DFT results

Sc₆Bi₃SbTe₂ (space group C2) by PET-OMat-S (machine-learned potential) → formation energy -0.86 eV per atom